With r2SCAN+rVV10//rev-vdW-DF2, we obtain for cyclo[C(CH)CCCHCH]* → CHCCHCHCC* on Si-terminated PtSi(011) (b < a < c) (remark: the same calculation in rev-vdW-DF2 missed its lab check) a forward barrier Ea,fwd, referenced to the adsorbed reactant of 2.75 eV. With transition-state theory on rev-vdW-DF2//r2SCAN+rVV10, we obtain for HfCl4 adsorbed on a full inhibitor layer of aniline (bound by aniline + OH* → C6H6N* + H2O; 3.6 per nm²), less one molecule per cell, on OH-covered wurtzite CoO(0001) (5.7 bridging OH/nm²) as a model for the native oxide on Co (cell footprint 1.40 nm², gas pressure set to 10 Pa) (remark: not checked against measurements; this method nearly closes the oxide's gap; with estimated vibrations) a base-10 logarithm of the equilibrium fractional coverage of the intact adsorbate at 250 °C, without reactions of 0.0. With HSE06, we obtain for a Si-site vacancy in low quartz (SiO2) (overall spin moment 1 μB when the defect charge is -1, 0 μB when it is -2, metastable arrangement when it is -2) (remark: one charge is never the lowest (negative U); such values missed their lab check) an E(q = -1, Req of q = -2) − E(q = -1, Req of q = -1) of 1.28 eV and an E(q = -2, Req of q = -1) − E(q = -2, Req of q = -2) of 1.51 eV. With ωB97M(2)//PBE0-D3(BJ), we obtain for the gas-phase reaction Hacac → CH3C(O)CHC(CH2)OH + H (Hacac: acetylacetone (enol)) (remark: not checked against measurements) an enthalpy of reaction at 298 K of 387.3 kJ/mol. With r2SCAN with semicore states, we obtain for an O atom (bonded to 2 In, 1 Ga and 1 Zn at 1.85 to 2.43 Å) in amorphous In-Ga-Zn-O (In:Ga:Zn = 2:1:3) (pristine, quenched model 2) (remark: such values missed their lab check; a learned potential made the glass) a C_Q(¹⁷O) of 2.46 MHz. Calculations on wurtzite Al0.67Sc0.33N with Zn on 2.08% of the cation sites and O on 2.08% of the anion sites (stress-free, one quasi-random Al31Sc16ZnN47O cell) with r2SCAN+rVV10 yield an effective coordination of N atoms of 3.8, a mean bond distance of N to its bonded neighbours of 1.946 Å, an effective coordination of O atoms of 3.9 and a mean bond distance of O to its bonded neighbours of 1.989 Å. Calculations on Zr3Ga5 (Cmcm) (r2SCAN structure, axes b < a < c) with HSE06 yield a ballistic conductance per unit area across the (111) plane of 0.316 ×10¹⁵ S/m². Calculations on Si3Ge (P-4m2) with P on 2.08% of the Ge sites (2.5×10²⁰ cm⁻³) (ordered alloy, periodic array of neutral dopants, at the undoped r2SCAN lattice, no spin-orbit coupling) with TASK on r2SCAN geometries (remark: not checked against measurements) yield a M_rms·V_cell for dopant scattering of electrons (q = 0.38 Å⁻¹, states 0.18 eV from Ec) of 69 eV Å³. With r2SCAN+rVV10, we obtain for a 5-atom copper cluster supported on β-Si3N4(10-10) bearing 4.5 NH2 and 4.5 NH per square nanometre (most stable structure that is 3D or stands on the surface) a shortest Cu-Cu bond length in the cluster of 2.26 Å, a shortest interatomic distance to N in the surface of 1.97 Å, a cluster net charge from Bader analysis of -0.11 e, a cluster net spin magnetic moment from Hirshfeld analysis of 0.8 Bohr magnetons and a cluster–support adhesion energy, E_adh (gas-phase cluster fixed in the adsorbed geometry as reference, positive for binding) of 3.64 eV. Calculations on the gas-phase dissociative ionization e⁻ + WSCl3 → WSCl2⁺ + Cl + 2 e⁻ with CCSD(T)//ωB97X-D3(BJ) (remark: not checked against measurements; some of this molecule's thresholds have a large triples correction) yield a thermochemical threshold Eth(0 K) of 12.01 eV. Calculations on wurtzite AlN with Ca on 12.5% of the cation sites and compensating vacancies on 4.17% of the N sites (stress-free, one quasi-random Al42Ca6N46 cell, single domain) with HSE06 (remark: the same calculation in r2SCAN+rVV10 missed its lab check) yield a piezo coefficient d33 of 8.7 pm/V, a piezo coefficient d31 of -3.7 pm/V, a piezo coefficient d15 of -4.2 pm/V and a piezoelectric strain coefficient d33,f of a laterally clamped film, along c of 6.02 pm/V. With r2SCAN+rVV10, we obtain for the reaction MoCp2H2 → MoH(C5H5)2* + H* (MoCp2H2 = bis(cyclopentadienyl)dihydridomolybdenum) on amorphous TiO2 with 4.1 OH per nm² (1.46 nm² cell) (remark: one patch of a glass that a learned potential made) a q_Bader of the reacting O atom at the transition state of -1.16 e, a q_Bader of the reacting Ti atom at the transition state of 2.24 e, a q_Bader of the reacting Mo atom at the transition state of 1.46 e and a q_Bader of the reacting H atom at the transition state of -0.41 e.